{"compound": "Bi₅Ga₃Cl₁₂(101̄4) slab", "space_group": "No. 167", "system": "terminated by Cl over Ga, Cl, Cl, BiCl, Cl, Cl and Bi", "method": "r2SCAN+rVV10", "change in distance of the outermost Cl atoms from the slab midplane on relaxation [Å]": -0.06}
{"compound": "CaNi₂As₂(103) slab", "space_group": "No. 139", "system": "terminated by Ni over As", "method": "DFT (r2SCAN)", "change in distance of the outermost Ni atoms from the slab midplane on relaxation [Å]": -0.44}
{"compound": "NiPdF₆(011̄2) slab", "space_group": "No. 148", "system": "terminated by half a plane of F over 2 F and NiPd", "method": "r2SCAN+U", "change in distance of the outermost F atoms from the slab midplane on relaxation [Å]": 0.01}
{"compound": "cubic antiperovskite Ba₃SnO(110) slab", "system": "terminated by half a plane of Ba over BaSnO", "method": "r2SCAN+rVV10", "change in distance of the outermost Ba atoms from the slab midplane on relaxation [Å]": -0.40}